Calculated properties

According to r2SCAN on HSE06 geometries, Au_Mg in magnesium oxide (charge +1, spin 1, about Oh symmetry, nucleus: Mg with 6 O at 2.07 to 2.14 Å, 3.02 Å from the atom with the most spin, mean of 12 alike) (remark: the isotropic part lacks core polarization) has an isotropic ²⁵Mg hyperfine coupling a of 0.47 MHz and an axial ²⁵Mg hyperfine coupling b (A∥ = a + 2b) of -0.09 MHz. At the DD-PBE0 on HSE06 geometries level, the F_C–Mg_Si complex in 4H-silicon carbide (P63mc, No. 186) (4H polytype, charge 0, spin 1/2, on the hexagonal site of C and the quasi-cubic site of Si, about C1 symmetry, nucleus: Mg with 1 F at 2.06 Å and 3 C at 2.06 to 2.07 Å, part of the defect, 3.26 Å from the atom with the most spin) (remark: this charge is never the stable one; the isotropic part lacks core polarization) shows an isotropic ²⁵Mg hyperfine coupling a of -1.19 MHz and an axial ²⁵Mg hyperfine coupling b (A∥ = a + 2b) of -0.59 MHz. According to HSE, Mg_B in boron nitride (F-43m, No. 216) (charge +1, spin 1, about C3v symmetry, nucleus: Mg with 4 N at 1.82 to 1.85 Å, part of the defect, 1.85 Å from the atom with the most spin) (remark: probably depends on the cell's size; the isotropic part lacks core polarization) has an isotropic ²⁵Mg hyperfine coupling a of 11.0 MHz and an axial ²⁵Mg hyperfine coupling b (A∥ = a + 2b) of 1.67 MHz.